Simulation summary

Q: What does r2SCAN+U give for NiTi2O5 (Cmcm)?
A: The ΔEf is -2.75 eV/atom.

Task: estimate the PBEsol result for a (100)-oriented AsHS2 surface (Pna21).
Answer: surface energy γ 0.10 J m⁻²

Task: estimate the r2SCANh result for BST50 (P4/mmm).
Answer: high-frequency dielectric constant ε∞ 5.42, lowest zone-centre optical mode frequency -168 1/cm and frequency of the highest optical mode at the Γ point (LO–TO splitting included) 794 1/cm
In the lab, Ba0.5Sr0.5TiO3 (alloy, Pm-3m) shows an electronic permittivity of 5.37 (298 K, square of refractive index, film deposited at 0% OMR, refractive index squared).

Q: What does Boltzmann equation in r2SCAN give for CdAlON (Pmc21)?
A: The ratio of coherence conductivity κc to total lattice thermal conductivity κL at 300 K (BTE with the r2SCAN functional) is 0.55 %, the ratio of κL in the most conductive direction to that in the least conductive at 300 K (Boltzmann transport, r²SCAN) is 1.69, the r2SCAN BTE phonon thermal conductivity κph in the direction of poorest heat conduction at 300 K is 15.49 W/(m·K), the average phonon broadening relative to mode frequency at 300 K from the BTE with the r2SCAN functional is 0.93 % and the orientation-averaged phonon thermal conductivity at 300 K from r²SCAN Boltzmann transport calculations is 20.48 W/(m·K).